Simulation summary

MoPt2-type Ni2V, (010) slab, 7.0 Å thin film; DFT (PBEsol); density of states within about 0.2 eV of the Fermi level 1.240 states/eV per atom
NiPdAl4O8 (space group F-43m); DFT (PBEsol); spin polarisation near the Fermi level -19.42 %